Computed values

According to HSE, a neutral Nb vacancy in NbZn$_{2}$Ga [P4/mmm, tetragonal] (32 atoms/cell) has a near-Fermi-level density of states (DOS, window half-width ≈ 0.4 eV) of 0.157 states/eV per atom.
At the PBEsol+SOC level, V substituting for Cu in delafossite LaCuO2 [R-3m] (1 in 8) shows a total magnetic moment per cell of 2 μB and a maximum on-site orbital magnetic moment (absolute value) of 0.010 μB.
At the GGA-PBEsol level, CuTlTe$_{2}$ [Fdd2, orthorhombic] shows a cell parameter a of 8.829 Å, a unit-cell parameter b of 8.857 Å, a lattice constant c of 12.55 Å, a crystal density of 7.082 g/cm^3, a mean NN distance of 2.634 Å and an average bond length from Tl to its 4 closest atoms of 2.899 Å.
According to GFN1-xTB (tight binding), substitutional Mg on the Pt site in 1T-PtSe$_{2}$ (site fraction 1/9) has a near-Fermi-level density of states (DOS, window half-width ≈ 0.4 eV) of 0.286 states/eV per atom.
According to vdW-DF-cx, ScAg$_{3}$As$_{2}$O$_{8}$ [C2/m, monoclinic] has a formation energy of -1.4 eV/atom.
At the HSE level, the Sc$_{2}$S$_{3}$(010) surface [C2/c, monoclinic] (film thickness 16.3 Å) shows a γ$_{surf}$ of 0.5 J/m2.
At the HSE level, the BaH$_{4}$O$_{2}$Br$_{2}$(001) surface [C2/c, monoclinic] (film thickness 15.2 Å) shows a γ$_{surf}$ of 0.1 J/m2.
According to HSE12s, the Co$_{2}$Pd$_{2}$Ni(11$\bar{2}$0) surface [R3m, rhombohedral] (film thickness 6.5 Å) (remark: doubtful: it includes the strain energy of another functional's geometry) has a γ$_{surf}$ of 1.2 J/m2.
According to HSE, substitutional Ti on the Sn site (site 1 of 2) in Sn$_{6}$AsTe$_{3}$S$_{2}$ [C2/m, monoclinic] (site fraction 1/18) (remark: doubtful) has a near-Fermi-level density of states (DOS, window half-width ≈ 0.4 eV) of 0.151 states/eV per atom.
At the r²SCAN level, Ca$_{4}$MgAg$_{3}$ [P4/mmm, tetragonal] shows a near-Fermi-level density of states (DOS, window half-width ≈ 0.4 eV) of 0.704 states/eV per atom.
According to EV93, NaHCN$_{2}$ [Pbcm, orthorhombic] has a computed maximum bandgap in the neighbourhood of the Fermi energy of 4.901 eV and a computed highest occupied to lowest unoccupied eigenvalue gap of 4.901 eV.
At the r²SCAN level, the La$_{5}$IrGa$_{2}$(100) surface [Pbam, orthorhombic] (film thickness 19.8 Å) shows a near-Fermi-level density of states (DOS, window half-width ≈ 0.2 eV) of 0.970 states/eV per atom.
At the GGA-PBEsol level, a neutral Co-on-Fe antisite (next to 4 Fe, 4 Mn and 4 Ni) in MnFe4CoNi2 [P2/m] (32-atom cell) (remark: doubtful) shows a near-Fermi-level density of states (DOS, window half-width ≈ 0.4 eV) of 1.146 states/eV per atom, a spin polarization around the Fermi energy of -4.86 %, a total magnetic moment per cell of 33.63 μB and a largest local spin magnetic moment μ$_{spin}$ of 2.328 μB.
At the r2SCAN+rVV10 level, substitutional Fe on the Ni site (12-fold site) in TiNi$_{5}$Si [P4/mmm, tetragonal] (site fraction 1/20) shows a near-Fermi-level density of states (DOS, window half-width ≈ 0.4 eV) of 0.431 states/eV per atom.
According to rMS-RPBEl, a neutral Cu antisite on the Pd site in MgY$_{3}$Pd$_{2}$CuAl$_{2}$ [Amm2, orthorhombic] (36 atoms/cell) has a near-Fermi-level density of states (DOS, window half-width ≈ 0.4 eV) of 0.624 states/eV per atom.
According to HSE, L12 NbRu3 [Pm-3m] has a near-Fermi-level density of states (DOS, window half-width ≈ 0.4 eV) of 0.862 states/eV per atom.
At the HSE level, a neutral Te vacancy in a sheet of SiBiTe3 (30-atom cell, from the pure elements) shows a formation enthalpy of 1.7 eV.
At the PBEsol+SOC level, IrCo [I4$_{1}$/amd, tetragonal] shows a near-Fermi-level density of states (DOS, window half-width ≈ 0.2 eV) of 1.260 states/eV per atom, a largest local spin magnetic moment μ$_{spin}$ of 0.808 μB and a maximum on-site orbital magnetic moment (absolute value) of 0.046 μB.
According to HSE, neutral interstitial Pb in Pb$_{2}$CdSSe$_{2}$ [I4mm, tetragonal] (30 atoms/cell) has a computed maximum bandgap in the neighbourhood of the Fermi energy of 0.673 eV and a computed highest occupied to lowest unoccupied eigenvalue gap of 0.000 eV.
At the EAM (force field) level, Mo$_{2}$PtPd$_{6}$ [C2/m, monoclinic] (remark: without LO-TO splitting) shows a highest Γ-point phonon frequency of 191 cm-1.
At the r²SCAN level, Ta$_{3}$Mo$_{4}$Cr [P4/mmm, tetragonal] shows a cell parameter a of 3.168 Å and a lattice constant c of 12.68 Å.
According to GGA-PBEsol, the MgHgZnS$_{3}$(010) surface [Imm2, orthorhombic] (film thickness 6.0 Å) has an IP of 5.6 eV.
At the PBEsol+DMFT level, a neutral Cu antisite on the Mn site in LiCu$_{3}$MnS$_{4}$ [P$\bar{4}$3m, cubic] (36 atoms/cell) shows a largest paramagnetic-state d-shell local moment at long times of 3.396 μB and a maximum instantaneous local moment of a d shell of 3.612 μB.
According to GGA-PBEsol, substitutional Cl on the S site (site 3 of 3) in Ba$_{3}$Ti$_{2}$S$_{7}$ [I4/mmm, tetragonal] (site fraction 1/14) has a near-Fermi-level density of states (DOS, window half-width ≈ 0.4 eV) of 0.253 states/eV per atom.
At the r²SCAN level, substitutional Fe on the Si site in 3C-SiC [F$\bar{4}$3m, cubic] (site fraction 1/27) shows a substitutional energy of 3.7 eV.
According to HSEsol, the CuTa$_{2}$O$_{6}$(100) surface [Imm2, orthorhombic] (film thickness 5.7 Å) (remark: doubtful: it includes the strain energy of another functional's geometry) has a γ$_{surf}$ of 0.9 J/m2.
According to GGA-PBEsol, MoPd2 [R-3m] has a near-Fermi-level density of states (DOS, window half-width ≈ 0.2 eV) of 1.057 states/eV per atom and an average v$_{F}$ of 4.199 10⁵ m/s.
At the GGA-PBEsol level, a (110) slab of W$_{2}$PtPd$_{3}$ (about 9 Å thick, orientation given in the ordered crystal's axes, with silver in place of the outermost palladium) shows a work function of 5.0 eV.
According to HSE, the CaZrV$_{2}$O$_{8}$(100) surface [I$\bar{4}$m2, tetragonal] (film thickness 3.5 Å) has a mean NN distance of 1.777 Å, a z$_{max}$ − z$_{min}$ of the slab's atomic positions of 2.549 Å and a smallest interatomic separation of 1.633 Å.
According to HISS, the (100) surface of In8Al [I4/mmm] (20.3 Å film) (remark: doubtful: it includes the strain energy of another functional's geometry) has a γ$_{surf}$ of 0.5 J/m2.
According to HSE, a (11-20) film of KZnP (about 8 Å thick) has a computed band gap of 2.2 eV.
According to PBEsol+DMFT, CsFeF$_{4}$ [P4/nmm, tetragonal] (remark: not the ground state) has a largest paramagnetic-state d-shell local moment at long times of 4.799 μB and a maximum instantaneous local moment of a d shell of 4.818 μB.